Computed values

formula & space group & method & result \\
\hline
S4Tm2Yb & Pnma & r2SCAN meta-GGA & V/N 22.4 Å³/atom \\
SrNiRhGe2 & P4/nmm & r2SCAN meta-GGA & Bader partial charge averaged over Sr sites 1.37 e; Bader partial charge averaged over Ni sites -0.46 e; Bader partial charge averaged over Rh sites -0.60 e; Bader partial charge averaged over Ge sites -0.16 e \\
S3SiY4 & Pm-3m & r2SCAN meta-GGA & theoretical VBM–CBM gap 0.00 eV \\
LaIr6Sn4 & P-6m2 & r2SCAN meta-GGA & DOS at EF with SOC 0.41 per eV per atom \\
Ti4Nb3Bi & P4/mmm & r2SCAN meta-GGA & density of electronic states at εF 0.76 per eV per atom \\
CaF6Nb & P-1 & r2SCAN meta-GGA & VBM offset between the two spin channels 5.50 eV; opposite-spin CBM relative to the overall CBM 0.45 eV \\
FePd2Pt & P21/m & r2SCAN meta-GGA & Fe magnetic moment 3.50 μB; Pt magnetic moment 0.45 μB \\
PSTb & Pnma & r2SCAN meta-GGA & nearest-neighbour spacing d(P–P) 2.24 Å; Tb–S nearest-neighbor distance 2.75 Å \\